Computed values

Compound; Symmetry; Case; Functional; Remark; Energy of substitution [eV]
orthorhombic PdHgRh2O6 (palladium mercury rhodium oxide); Cmmm; N-for-O substitution (N_O) (2-fold site), site fraction 1/18; r²SCAN; -; 2.7
orthorhombic Sc-Cu-Ga compound Sc3Cu2Ga3; Cmcm; Hf-for-Sc substitution (Hf_Sc) (next to 4 Cu, 7 Ga and 4 Sc), site fraction 1/18; PET-OMat-S (machine-learned potential); -; 0.3
trigonal Ni-Ag-In compound Ni2AgIn; P-3m1; Sn-for-In substitution (Sn_In) (6-fold site), site fraction 1/9; N12; doubtful: it includes the strain energy of another functional's geometry; -0.7
rhombohedral Rb4CdP2 (rubidium cadmium phosphide); R-3m; Ge-for-P substitution (Ge_P), site fraction 1/8; MACE-MPA-0 (machine-learned potential); -; 1.1
orthorhombic ZnCd3SeTe3; Pmm2; Sb-for-Cd substitution (Sb_Cd) (next to 1 Se and 3 Te), site fraction 1/12; r²SCAN; -; 2.6
luzonite Cu3AsS4; -; Ni-for-Cu substitution (Ni_Cu) (site 1 of 2), site fraction 1/15; r²SCAN+rVV10; -; 0.3
TaWMo3N5; P3m1; Nb substituting for W, 1 in 4; GGA-PBEsol; -; -2.1
tetragonal Fe2B; I4/mcm; Au-for-Fe substitution (Au_Fe), site fraction 1/16; HSE; doubtful: it includes the strain energy of another functional's geometry; 1.7
SbBO3; -; P-for-Sb substitution (P_Sb) in a sheet, site fraction 1/6; HSE; -; -0.5
SiO2; Ama2; S substituting for O (site 1 of 3), 1 in 32; DFT-LDA; doubtful: it includes the strain energy of another functional's geometry; 3.9
monoclinic ordered CdS0.6Se0.4; Cm; P-for-S substitution (P_S) (site 1 of 2), site fraction 1/9; r²SCAN; -; 2.5
α-Sn; -; Ca substitutional (Ca_Sn), site fraction 1/32; r²SCAN; -; 1.0
monoclinic Ga8Te4SeS3; Pm; P-for-Te substitution (P_Te) (site 4 of 4), site fraction 1/8; r²SCAN+D3(BJ); -; 1.0
zinc-blende InN; -; Na-for-In substitution (Na_In), site fraction 1/16; MACE-MPA-0 (machine-learned potential); -; 1.5
monoclinic Ca-Ni-Ga compound CaNi4Ga8; C2/m; Cd-for-Ga substitution (Cd_Ga) (site 3 of 4), site fraction 1/16; MACE-MPA-0 (machine-learned potential); -; 0.8
rhombohedral Mg-Ti-Co compound MgTi3Co4; R-3m; Ni-for-Co substitution (Ni_Co) (next to 6 Co, 1 Mg and 7 Ti), site fraction 1/16; MACE-MPA-0 (machine-learned potential); -; 0.0
W2Mo2S7Te; Pm; Bi substituting for Mo (next to 5 S and 1 Te), 1 in 4; HSE06+D3(BJ); -; 6.6
rhombohedral IrSF; R3m; I-for-S substitution (I_S), site fraction 1/16; r²SCAN+rVV10; -; 2.7
CoAuSn2; P-3m1; Ru substituting for Co, 1 in 9; GGA-PBEsol; -; 0.4
Ga3Al2As3Sb2; Cm; Se substituting for As (next to 1 Al and 3 Ga), 1 in 9; PET-OMat-S (machine-learned potential); -; -0.2
rhombohedral NaF3 (sodium fluoride); R-3m; O-for-F substitution (O_F) (4-fold site), site fraction 1/24; SevenNet-0 (machine-learned potential); -; 0.8
trigonal Zn2HgSSe2; P3m1; Al-for-Hg substitution (Al_Hg), site fraction 1/4; r²SCAN; -; -1.0
GeSe2; I-42d; Bi substituting for Se, 1 in 32; r²SCAN; -; 1.2
tetragonal La-Rh-Bi compound La2RhBi4; P-4m2; Si-for-Bi substitution (Si_Bi) (site 2 of 3), site fraction 1/16; GGA-PBEsol; -; 1.3